compound; system; method; remark; result
free-standing (110) film of zinc blende ZnO (F-43m) that is 10 cation layers thick; 2×2 slab with H2O adsorbed on both sides, 3 per 58 Å² on each, indexed to a 4.5 × 4.5 × 4.5 Å cell; r²SCAN+rVV10; not checked against measurements; "average cation Bader charge in cation layer 1 from the surface (averaged over both surfaces) 1.30 e; average cation Bader charge in cation layer 2 from the surface (averaged over both surfaces) 1.27 e; average cation Bader charge in cation layer 3 from the surface (averaged over both surfaces) 1.26 e; average cation Bader charge in cation layer 4 from the surface (averaged over both surfaces) 1.26 e; average cation Bader charge in cation layer 5 from the surface (averaged over both surfaces) 1.26 e"
t-HfO2 (110) slab in vacuum (P42/nmc, 8 cation layers); indices referred to a 3.6 × 3.6 × 5.2 Å cell, in-plane lattice parameters optimized, as-cut areas used, clean surfaces; r²SCAN+rVV10; not checked against measurements; "average cation Bader charge in cation layer 1 (counted from the surface with the higher vacuum level) 2.59 e; average cation Bader charge in cation layer 2 (counted from the surface with the higher vacuum level) 2.66 e; average cation Bader charge in cation layer 3 (counted from the surface with the higher vacuum level) 2.67 e; average cation Bader charge in cation layer 4 (counted from the surface with the higher vacuum level) 2.67 e; average cation Bader charge in cation layer 5 (counted from the surface with the higher vacuum level) 2.67 e; average cation Bader charge in cation layer 6 (counted from the surface with the higher vacuum level) 2.67 e"